Q: What does PBEsol give for a neutral Fe vacancy (next to 2 Co, 4 Fe, 2 Mn and 4 Ni) in MnFe4CoNi2 in P2/m (32-atom cell) (remark: doubtful)?
A: The average nearest-neighbor outward relaxation at the defect site is -0.024 angstrom and the maximum host-atom displacement Δr_max is 0.049 angstrom.